Task: estimate the DFT-PBEsol result for Sc<sub>4</sub>AsS<sub>3</sub> (I4/mmm, no. 139).
Answer: elastic constant C33 251.7 GPa, elastic constant C44 38.52 GPa, Poisson's ratio (Hill average) 0.261, longitudinal speed of sound in a polycrystal 6.698 km/s, transverse speed of sound in a polycrystal 3.808 km/s and elastic Debye temperature 482.9 K

Q: What does DFT-PBEsol give for Ta5W4Pt (P4/mmm)?
A: The elastic constant C33 is 403.6 GPa, the elastic constant C44 is 74.07 GPa, the Poisson's ratio (Hill average) is 0.360, the longitudinal speed of sound in a polycrystal is 4.487 km/s, the transverse speed of sound in a polycrystal is 2.098 km/s and the elastic Debye temperature is 276.1 K.